{"formula": "a-InGaZnO4 (low density, 5.24 g/cc)", "case": "O atom (bonded to 3 In and 1 Ga; to 2 In and 1 Ga without the defect; 3.19 Å from the defect) at an O vacancy holding one H (charge +1; as H on metal; the missing O was bonded to 1 In, 1 Ga and 1 Zn; nearest metals Zn at 1.8 Å, In at 2.0 Å, Ga at 2.8 Å, Zn at 3.0 Å and Zn at 3.3 Å)", "xc": "HSE06 on r2SCAN geometries", "remark": "such values missed their lab check; a learned potential made the glass; the structure isn't a minimum in HSE06", "¹⁷O C_Q [MHz]": 2.75}